Within PBEsol, ordered HgSe0.2Te0.8 [I-4] (remark: without LO-TO splitting) is found to have a highest-frequency Γ mode without LO–TO splitting of 158 cm-1.

SrCaHf2N4 [P4mm] (+1.6% equibiaxial strain in (001)) was studied in r2SCAN+D3(BJ) (remark: without LO-TO splitting), where its highest-frequency Γ mode without LO–TO splitting equals 773 cm-1.

IrCu8 [I4/mmm] (+1.5% uniaxial strain along [110], other dimensions held) was studied in PBEsol (remark: without LO-TO splitting), where its highest-frequency Γ mode without LO–TO splitting equals 236 cm-1.

Within r2SCAN+D3(BJ), LiH2I [Pmmn] (remark: without LO-TO splitting) is found to have a highest-frequency Γ mode without LO–TO splitting of 4396 cm-1.